Simulation summary

orthorhombic MgNbB4(111) slab (No. 47) | DFT (r2SCAN) | surface formation energy 2.56 J/m²
tetragonal BaAg2GeS4 (No. 121) | hybrid DFT (HSE06) | computed band gap E_g 1.67 eV; vs experiment: band gap 2.02 eV (tetragonal)
tetragonal MnNi2Pt (No. 123) | DFT (r2SCAN) | density ρ 12.15 g/cm³ | decomposition energy ΔE_d (compound minus competing phases) 22 meV per atom | cohesive energy 4.91 eV per atom | total density of states (TDOS) at E_F 0.47 per eV per atom
TaReSi4 (F222) | hybrid DFT (HSE06) | formation energy from the elements -0.36 eV per atom
ThTe2O6 (Pbcn) | G0W0@r2SCAN (with r2SCAN's spin-orbit coupling added) | computed minimum direct band gap (G0W0+SOC) 4.74 eV | computed offset of the smallest direct gap above the band gap in G0W0 with SOC 0.28 eV
PbBi3 (P-3m1) | r2SCAN+rVV10, from the Fermi surface | average plasma frequency ω_p 1.99 eV
Cs2TlGaTe4 (C2/c) | DFT (r2SCAN) | K_0 16 GPa
triclinic Sr3Ag8TiNb3O13 (No. 2) | r2SCAN+rVV10 | shear modulus G 39 GPa | Young's modulus E 105 GPa
monoclinic HgCdAsBr (No. 10) | r2SCAN+rVV10 | density ρ 6.62 g/cm³ | cohesive energy 2.07 eV per atom
rhombohedral ordered Ta0.5Nb0.5C (No. 166) | DFT (r2SCAN) | rms Fermi velocity 8.14 10⁵ m/s | plasma frequency along the a axis 7.34 eV | ω_p (E ∥ b) 7.34 eV | ω_p,c 6.63 eV
monoclinic TaBeB(11-2) slab (No. 12) | DFT (r2SCAN) | surface formation energy 3.66 J/m²
tetragonal Au2Be(105) slab (No. 139) | DFT (r2SCAN) | work function φ 5.05 eV